Calculations on an extra Ru atom in organosilicate glass (SiCOH) with CH2 as a quarter of its bridges (charge +1, Fermi level at mid-gap, mean over cells' lowest sites) with r²SCAN (remark: not checked against measurements; the glass is a bond-switching model) yield a solution energy relative to bulk Ru of 5.11 eV and a solution energy referenced to the isolated Ru atom of -1.16 eV.